| Compound | Space group | Case | Theory | Remark | Result |
|---|---|---|---|---|---|
| hcp Al | No. 194 | - | DFT-LDA | doubtful | average electron speed at the Fermi level 14.63 10⁵ m/s |
| ordered W₀.₂₅Mo₀.₇₅Te₂ | No. 25 | [100] axis strained uniaxially by -0.5% | rev-vdW-DF2 | - | cell parameter a 3.517 Å; b-axis lattice constant 14.09 Å; length of lattice vector c 6.130 Å; mass density 8.161 g cm⁻³; mean distance to the closest neighbouring atom 2.730 Å; shortest Te nearest-neighbour distance 2.729 Å |
| YScNb₂O₈ | No. 3 | -1.5% (001) biaxial strain | DFT (PBEsol) | - | mean atomic volume 11.3 Å³/atom |
| YLuO₃ | No. 167 | - | DFT (PBE) | - | electron effective mass m* 0.46 m0 |